Calculated properties

When the gas-phase oxidative addition of SiH4 to RhCl(PF3)2 to form RhH(SiH3)Cl(PF3)2 is calculated with ωB97X-D3(BJ), the Hirshfeld charge q_Rh in reactant 1 is 0.13 e, the bond distance d(Si–H) (reactant 2, reacting bond) is 1.48 angstrom, the Mayer's bond order for the reacting silicon-hydrogen bond in the second-listed reactant is 0.96 and the q_Hirshfeld(Si) in reactant 2 is 0.29 e.
We ran ωB97X-D3(BJ) on the gas-phase oxidative addition Rh(hfac)(CO)2 + SiH4 → RhH(SiH3)(hfac)(CO)2 (hfac: hexafluoroacetylacetonate) and found that its Hirshfeld charge q_Rh in reactant 1 is 0.25 e, its bond distance d(Si–H) (reactant 2, reacting bond) is 1.48 angstrom, its Mayer's bond order for the reacting silicon-hydrogen bond in the second-listed reactant is 0.96 and its q_Hirshfeld(Si) in reactant 2 is 0.29 e.
When the gas-phase oxidative addition of SiH2Cl2 to Rh(CH2CHCH2)(CO) to form RhH(CH2CHCH2)(SiHCl2)(CO) is calculated with ωB97X-D3(BJ), the Hirshfeld charge q_Rh in reactant 1 is 0.19 e, the bond distance d(Si–H) (reactant 2, reacting bond) is 1.47 angstrom, the Mayer's bond order for the reacting silicon-hydrogen bond in the second-listed reactant is 0.94 and the q_Hirshfeld(Si) in reactant 2 is 0.35 e.
We ran ωB97X-D3(BJ) on the gas-phase oxidative addition of SiH2Cl2 to RhH(CO)3 to form RhH(SiH2Cl)Cl(CO)3 and found that its Hirshfeld charge q_Rh in reactant 1 is 0.07 e, its bond distance d(Si–Cl) (reactant 2, reacting bond) is 2.04 angstrom, its Mayer's bond order for the reacting silicon-chlorine bond in the second-listed reactant is 1.18 and its q_Hirshfeld(Si) in reactant 2 is 0.35 e.
When the gas-phase oxidative addition of CH3OH to RhCl(CO) to form RhH(CH3O)Cl(CO) is calculated with ωB97X-D3(BJ), the Hirshfeld charge q_Rh in reactant 1 is 0.40 e, the bond distance d(O–H) (reactant 2, reacting bond) is 0.96 angstrom, the Mayer's bond order for the reacting oxygen-hydrogen bond in the second-listed reactant is 0.98 and the q_Hirshfeld(O) in reactant 2 is -0.26 e.
We ran ωB97X-D3(BJ) on the oxidative-addition pathway from Rh(acac)(CO) + SiH2Cl2 to RhH(SiHCl2)(acac)(CO) in the gas phase (acac: acetylacetonate) and found that its Hirshfeld charge q_Rh in reactant 1 is 0.26 e, its bond distance d(Si–H) (reactant 2, reacting bond) is 1.47 angstrom, its Mayer's bond order for the reacting silicon-hydrogen bond in the second-listed reactant is 0.94 and its q_Hirshfeld(Si) in reactant 2 is 0.35 e.
We ran ωB97X-D3(BJ) on the gas-phase oxidative addition Rh(EtCp)(CO) + HCl → RhH(EtCp)Cl(CO) and found that its Hirshfeld charge q_Rh in reactant 1 is 0.21 e, its bond distance d(Cl–H) (reactant 2, reacting bond) is 1.28 angstrom, its Mayer's bond order for the reacting chlorine-hydrogen bond in the second-listed reactant is 0.99 and its q_Hirshfeld(Cl) in reactant 2 is -0.13 e.
We ran ωB97X-D3(BJ) on the gas-phase oxidative addition RhCp + HCl → RhHCpCl and found that its Hirshfeld charge q_Rh in reactant 1 is 0.23 e, its bond distance d(Cl–H) (reactant 2, reacting bond) is 1.28 angstrom, its Mayer's bond order for the reacting chlorine-hydrogen bond in the second-listed reactant is 0.99 and its q_Hirshfeld(Cl) in reactant 2 is -0.13 e.
We ran ωB97X-D3(BJ) on the gas-phase oxidative addition RhH(CO)3 + SiH4 → RhH2(SiH3)(CO)3 and found that its Hirshfeld charge q_Rh in reactant 1 is 0.07 e, its bond distance d(Si–H) (reactant 2, reacting bond) is 1.48 angstrom, its Mayer's bond order for the reacting silicon-hydrogen bond in the second-listed reactant is 0.96 and its q_Hirshfeld(Si) in reactant 2 is 0.29 e.
We ran ωB97X-D3(BJ) on the gas-phase oxidative addition RhCp(CO) + H2O → RhHCp(OH)(CO) and found that its Hirshfeld charge q_Rh in reactant 1 is 0.22 e, its bond distance d(O–H) (reactant 2, reacting bond) is 0.96 angstrom, its Mayer's bond order for the reacting oxygen-hydrogen bond in the second-listed reactant is 1.00 and its q_Hirshfeld(O) in reactant 2 is -0.33 e.
When the gas-phase oxidative addition of H2O to RhCl(CO)2 to form RhH(OH)Cl(CO)2 is calculated with ωB97X-D3(BJ), the Hirshfeld charge q_Rh in reactant 1 is 0.27 e, the bond distance d(O–H) (reactant 2, reacting bond) is 0.96 angstrom, the Mayer's bond order for the reacting oxygen-hydrogen bond in the second-listed reactant is 1.00 and the q_Hirshfeld(O) in reactant 2 is -0.33 e.
When the gas-phase oxidative addition Rh(C2H4)Cp + CH4 → RhH(C2H4)(CH3)Cp is calculated with ωB97X-D3(BJ), the Hirshfeld charge q_Rh in reactant 1 is 0.31 e, the bond distance d(C–H) (reactant 2, reacting bond) is 1.10 angstrom, the Mayer's bond order for the reacting carbon-hydrogen bond in the second-listed reactant is 1.00 and the q_Hirshfeld(C) in reactant 2 is -0.17 e.
We ran ωB97X-D3(BJ) on the gas-phase oxidative addition RhCp + HI → RhHCpI and found that its Hirshfeld charge q_Rh in reactant 1 is 0.23 e, its bond distance d(I–H) (reactant 2, reacting bond) is 1.61 angstrom, its Mayer's bond order for the reacting iodine-hydrogen bond in the second-listed reactant is 0.99 and its q_Hirshfeld(I) in reactant 2 is -0.06 e.
We ran ωB97X-D3(BJ) on the gas-phase oxidative addition Rh(acac)(cod) + NH3 → RhH(acac)(NH2)(cod) (acac: acetylacetonate, cod: 1,5-cyclooctadiene) and found that its Hirshfeld charge q_Rh in reactant 1 is 0.34 e, its bond distance d(N–H) (reactant 2, reacting bond) is 1.01 angstrom, its Mayer's bond order for the reacting nitrogen-hydrogen bond in the second-listed reactant is 1.00 and its q_Hirshfeld(N) in reactant 2 is -0.33 e.
When the gas-phase oxidative addition Rh(acac)(cod) + Si2H6 → Rh(SiH3)2(acac)(cod) (acac: acetylacetonate, cod: 1,5-cyclooctadiene) is calculated with ωB97X-D3(BJ), the Hirshfeld charge q_Rh in reactant 1 is 0.34 e, the Si–Si distance of the second reactant's reacting bond is 2.33 angstrom, the Mayer bond order of the reacting Si–Si bond in the second reactant is 0.95 and the second reactant's Hirshfeld charge on the reaction-site silicon atom is 0.2 e.
When the gas-phase oxidative addition of Si2H6 to RhCl(CO) to form Rh(SiH3)2Cl(CO) is calculated with ωB97X-D3(BJ), the Hirshfeld charge q_Rh in reactant 1 is 0.40 e, the Si–Si distance of the second reactant's reacting bond is 2.33 angstrom, the Mayer bond order of the reacting Si–Si bond in the second reactant is 0.95 and the second reactant's Hirshfeld charge on the reaction-site silicon atom is 0.2 e.